crystal & space group & case & method & result \\
\hline
Tl2AsBi & I-42d & - & AM05 & density of states within about 0.2 eV of the Fermi level 0.176 states/eV per atom \\
TiFe₂Ga intermetallic & Fm-3m & - & LDA (VWN) & density of states within about 0.2 eV of the Fermi level 0.946 states/eV per atom; mean Fermi velocity 1.796 10⁵ m/s; spin polarisation near the Fermi level -79.27 %; largest spin moment on one atom 0.601 μB \\
nickel manganese antimonide Ni₅Mn₂Sb & I4/mmm & - & r²SCAN+rVV10 & density of states within about 0.2 eV of the Fermi level 0.528 states/eV per atom; largest spin moment on one atom 3.693 μB \\
TaNbMo2 & Pmmm & -2% biaxial strain in the (010) plane & DFT-PBEsol & density of states within about 0.2 eV of the Fermi level 0.634 states/eV per atom; mean Fermi velocity 7.161 10⁵ m/s; energy relative to the unstrained cell 14.02 meV/atom; mean in-plane stress, positive in tension -7.261 GPa \\